DFT results

crystal, system, theory, remark, "log10 of the equilibrium fractional coverage by the intact molecule at 250 °C, ignoring reactions"
bare W(110), "tetrakis(dimethylamido)zirconium adsorbed on a full inhibitor layer of bis(dimethylamino)dimethylsilane (bound by SiMe2(NMe2)2 → SiC4H12N* + C2H6N*; 1.3 per nm²), 1.48 nm² cell, gas at 10 Pa", transition-state theory on optB88-vdW//r²SCAN+rVV10, not checked against measurements; with estimated vibrations, -6.6
amorphous SiO2 with 4.1 OH per nm², "3-hexyne adsorbed, 1.45 nm² cell, gas at 10 Pa", transition-state theory on ωB97M-V//r²SCAN+rVV10, not checked against measurements; one patch of a glass that a learned potential made; the slab has a lower form, -4.9
a-Al2O3 (7.2 OH/nm²), "tricarbonyl(trimethylenemethane)ruthenium adsorbed on a full inhibitor layer of bis(dimethylamino)dimethylsilane (bound by SiMe2(NMe2)2 + H* → SiC4H12N* + C2H7N; 1.8 per nm²), less one molecule per cell,, 1.11 nm² supercell, gas pressure 10 Pa", transition-state theory on optB88-vdW//r²SCAN+rVV10, not checked against measurements; one patch of a glass that a learned potential made; the slab has a lower form; with estimated vibrations, -5.2
bare TiN(100), "tricarbonyl(trimethylenemethane)ruthenium adsorbed on a full inhibitor layer of N,N-dimethylaniline (bound by PhNMe2 → C8H10N* + ½ H2; 2.2 per nm²), 1.78 nm² cell, gas at 10 Pa", transition-state theory on rev-vdW-DF2//r²SCAN+rVV10, not checked against measurements; its electronic state is in doubt; with estimated vibrations, -9.8